First-principles data

At the HSE06 on r2SCAN geometries level, a Zn atom (bonded to 4 O; 2.82 Å from the defect) at an O vacancy holding one H (charge +1; as H on metal; the missing O was bonded to 1 Ga and 2 Zn; nearest metals Ga at 1.8 Å, Zn at 2.1 Å, Zn at 2.8 Å, In at 3.1 Å and Ga at 3.7 Å) in low-density amorphous structure of InGaZnO4 at 4.75 grams per cubic centimetre (remark: such values missed their lab check; a learned potential made the glass) shows a ⁶⁷Zn quadrupolar coupling constant C_Q of 26.1 MHz. At the r2SCAN-D4//PBE0-D3(BJ) level, the gas-phase reaction Cr(hfac)3 + H2O → Cr(OH)(hfac)2 + Hhfac (hfac: hexafluoroacetylacetonato) (remark: not checked against measurements; the saddle lies below the separated products; the barrier from the reactants' complex may be much higher) shows a ΔH‡ (298 K), one step, relative to separated reactants of 98.4 kJ mol⁻¹. At the rev-vdW-DF2 on r2SCAN+rVV10 geometries level, one Zn atom on suspended single-layer 1T-TiS2 with a closest-spaced pair of V_S, one per face (remark: not checked against measurements; the empty opening is metastable) shows a cross-layer diffusion barrier starting at the landing site of 0.81 eV. According to PBEsol on rescaled r2SCAN geometries, a freestanding (112) thin film (t = 0.23 nm) of tetragonal titanium trialuminide (Al3Ti) [I4/mmm] (D022 structure, 1 atomic layer) (remark: this method missed its lab check on elements' work functions) has a work function of 4.23 eV. At the transition-state theory on rev-vdW-DF2//r2SCAN+rVV10 level, the reaction O-H* + Ru(EtCp)2 → O-Ru(EtCp)* + EtCpH (Ru(EtCp)2 = bis(ethylcyclopentadienyl)ruthenium) at a full inhibitor layer of acetic acid (bound by AcOH + OH* → C2H3O2* + H2O; 3.9 per nm²), less one molecule per cell, on amorphous Ta2O5 with 4.7 OH per nm² (1.27 nm² cell, gas at 10 Pa) (remark: not checked against measurements; one patch of a glass that a learned potential made; other bonds change too; the slab has a lower form; with estimated vibrations) shows an activation energy from the local Arrhenius slope for gaseous product desorption at 250 °C of 1.05 eV and a common logarithm of k_des in s⁻¹ for the volatile product at 250 °C of 9.5. According to PBEsol, polar orthorhombic (Pca21) ZrO2 with In on 6.25% of the cation sites and compensating vacancies on 1.56% of the O sites (stress-free, one quasi-random Zr30In2O63 cell, uniform polarization reversal with oxygen crossing the cation planes, through Pbcm) (remark: not checked against measurements) has an energy barrier to polarisation reversal, ΔEb of 147.4 meV per formula unit, an energy of the switched state referenced to the as-built state, dopants staying on the same sites of 10.9 meV per formula unit and a spontaneous polarisation along c, taken as half the switched charge of 67.0 μC/cm². At the HISS level, oxygen vacancy near the a-Y2O3/a-SiO2 interface (1.3 Å into the amorphous Y2O3 from interface 1, total charge +1, reaction: H in the O vacancy → the vacancy + H on a nearby anion) (remark: one path at one site in one model; not checked against measurements) shows an energy barrier from the initial state to the transition state of 2.96 eV, a reverse activation energy of 0.21 eV and a reaction energy ΔEr (EFS − EIS) of 2.75 eV. According to r2SCAN+rVV10//rev-vdW-DF2, MoF5 adsorbed on Si-terminated Mo3Si(110) (remark: the same calculation in rev-vdW-DF2 missed its lab check; some starts fell apart, so it may be short-lived) has an adsorption energy (negative values indicate binding) of -3.13 eV and an energy of formation from Mo(s), HF(g) and H2(g) of -3.98 eV. According to r2SCAN-D4/SMD//B3LYP-D4 with no outer waters, the substitution step from [Ru(OH)4(H2O)2] + NH3 to [Ru(NH3)(OH)4(H2O)] + H2O in water (remark: not checked against measurements, and ωB97M-V/SMD's mean absolute error on binding constants is 8.1 log units) has a decimal logarithm of the equilibrium constant K at 25 °C of 8.1. At the PBEsol on r2SCAN geometries level, the mean line of the regular Al atoms 3 to 5.5 Å from the metal in the amorphous Al2O3 in a stack of W(110)/amorphous Al2O3/W(110) stack (remark: one small model of the interface; the stack has a lower, rebuilt form; the frozen core made Al's shifts 12% off in test molecules) shows a standard deviation of the initial-state Al 2p core-level shift across atoms of 0.36 eV. At the HSE06 on r2SCAN+rVV10 geometries level, In-doped rocksalt Al0.83Sc0.17N with 12.5% of the cation sites substituted (fully relaxed, single Al34Sc8In6N48 SQS) (remark: not checked against measurements) shows a VBM relative to wurtzite, aligned at the anions of 0.83 eV and a conduction band minimum relative to that of the wurtzite phase, anion-aligned of 0.13 eV. At the optB88-vdW//r2SCAN+rVV10 level, the reaction O-[C3H9Si]* + Ru(acac)2(CO)2 → O-Ru(acac)(CO)2* + [C3H9Si]acac (Ru(acac)2(CO)2 = bis(acetylacetonato)dicarbonylruthenium) at a full inhibitor layer of (dimethylamino)trimethylsilane (bound by SiMe3(NMe2) + H* → SiC3H9* + C2H7N; 2.8 per nm²), less one molecule per cell, on a-SiO2 with a surface OH coverage of 4.1 per nm² (1.45 nm² of surface per supercell) (remark: not checked against measurements; a higher saddle may lie on the way; one patch of a glass that a learned potential made; the slab has a lower form) shows a transition-state energy relative to the separated reactants of 2.00 eV. According to HSE06 on r2SCAN geometries, an In atom (neighbours O at 2.09, 2.11, 2.17 and 2.19 Å; H at 2.03 Å; nearest metal Ga at 2.90 Å; 1.8 Å from the defect) at an O vacancy holding one H (charge 0; as H on metal; the missing O was bonded to 2 In and 1 Ga; nearest metals In at 1.8 Å, Ga at 1.9 Å, In at 2.4 Å, Ga at 3.2 Å and Ga at 3.3 Å) in amorphous ternary oxide containing indium and gallium in a mole ratio of 1 to 2 (remark: not checked against measurements; a learned potential made the glass; it may ionize in a larger cell; this method's Ga and In couplings were 30 to 70% too small in two measured radicals; the isotropic part lacks core polarization; this form is never the stable one in HSE06) has an isotropic ¹¹⁵In HFCC of 640 MHz, a ¹¹⁵In HFCC (smallest-magnitude principal component) of 599 MHz, an A_mid(¹¹⁵In) (hyperfine principal value of intermediate magnitude) of 604 MHz and a largest-magnitude eigenvalue of the In-115 hyperfine matrix of 715 MHz. At the ωB97M(2)//PBE0-D3(BJ) level, the gas-phase reaction [InH2(OMe)]2 → 2 InH2(OMe) (remark: not checked against measurements) shows a 298 K dissociation enthalpy of 209.9 kJ mol⁻¹. According to ωB97X-D3(BJ), gaseous AlMe(NH2) (name: amido(methyl)aluminium) has a q_Hirshfeld(Al) of 0.38 e, a Hirshfeld partial charge on the methyl (Me) ligand of -0.18 e, a Hirshfeld charge on the NH2 ligand of -0.19 e, a Hirshfeld Nα − Nβ for the Al atom of 0.81, a Hirshfeld spin population on the methyl ligand of 0.13 and a Hirshfeld Nα − Nβ for the amido ligand of 0.06. At the HSE06 level, the point defect Sc_Hf in monoclinic hafnium dioxide (remark: a charge may not be stable; not checked against measurements) shows a highest thermodynamically stable charge state of 2 e. At the optB88-vdW//rev-vdW-DF2 level, SiCl4 adsorbed on Si-terminated hexagonal MoSi2(10-11) (remark: the same calculation in rev-vdW-DF2 missed its lab check on binding energies) shows a ΔG of adsorption at 200 °C and a pressure of 10 Pa, harmonic adsorbate model of 0.64 eV, a ΔG of adsorption at 300 °C and a pressure of 10 Pa, harmonic adsorbate model of 0.87 eV and a ΔG of adsorption at 400 °C and a pressure of 10 Pa, harmonic adsorbate model of 1.09 eV. According to r2SCAN-D4/SMD//B3LYP-D4 with no outer waters, the aqueous conversion of [CrO(O2)2(OH)]⁻ (roughly pentagonal pyramidal, singlet, ligand bound by 4 O) to [CrO2(HO2)(O2)]⁻ (trigonal bipyramidal, singlet, ligand bound by 3 O, protonated at O) (balanced by liquid water; ligand, in any protonation state: peroxide) (remark: not checked against measurements) has a standard Gibbs energy change at 25 °C of -0.1 kJ mol⁻¹. According to rev-vdW-DF2//r2SCAN+rVV10, the reaction Ge2H6 → GeH2(GeH3)* + H* (opening one of the surface's Si-Ge bonds) on H-terminated Si0.5Ge0.5(100)-(2×1) (one H per dimer atom) (1.22 nm² of surface per supercell) (remark: not checked against measurements; one random arrangement of the alloy) has a ΔEr for forming the adsorbed products from the non-interacting reactants of -0.50 eV. According to LDA, wurtzite ZnO with Li on 4.17% of the cation sites and Ga on 4.17% of the cation sites (stress-free, one quasi-random Zn44Li2Ga2O48 cell, uniform polarization reversal through the layered hexagonal structure) (remark: the same calculation in r2SCAN+rVV10 missed its lab check; real films switch at far lower fields) has an intrinsic switching field from the maximum slope of the energy path, forward of 19.1 MV/cm and a backward intrinsic coercive field (maximum-slope estimate from the switching path) of 18.6 MV/cm. According to DD-PBE0 on HSE06 geometries, the S_Si–O_i center in silicon (Si) (charge +1, spin 1/2, about C1 symmetry, nucleus: Si with 4 Si at 2.35 to 2.36 Å, 5.78 Å from the atom with the most spin) has an integrated spin magnetization in the atom's Voronoi volume of 0.018 electrons. According to r2SCAN + spin-orbit coupling + Boltzmann transport, Ta2AlC MAX phase [P63/mmc] (remark: the same calculation in r2SCAN missed its lab check) has an a-axis phonon-limited resistivity at 373 K of 15.9 μΩ-cm, an electron-phonon resistivity at 373 K along [001] of 110 μΩ-cm and an orientationally averaged phonon-limited resistivity at 373 K of 22.3 μΩ-cm. At the ωB97M-V/SMD//B3LYP-D4 level, Si-H scission by OH⁻ (aq., Si(GeH3)2(OH)-H cluster for SiGe) (with 3 extra explicit water molecules and 1 M etchant, via an associative route) (remark: this method missed its lab check) shows a ΔE‡_elec(gas) contribution to ΔG‡ (25 °C) of 58.7 kJ mol⁻¹, a continuum solvation contribution to the Gibbs energy of activation at 25 °C of 0.8 kJ mol⁻¹, a zero-point correction to the Gibbs free energy barrier at 25 °C of -8.5 kJ mol⁻¹, a thermal enthalpy contribution to the Gibbs free energy of activation at 25 °C of -4.8 kJ mol⁻¹ and an entropy correction (-TΔS) to the Gibbs activation energy at 25 °C of 11.7 kJ mol⁻¹. At the ωB97M(2)//PBE0-D3(BJ) level, the gas-phase reaction Cu(Me-amd) → Cu + Me-amd (Me-amd: N,N'-dimethylacetamidinate) (remark: not checked against measurements) shows a reaction enthalpy ΔrH at T = 298 K of 272.9 kJ mol⁻¹.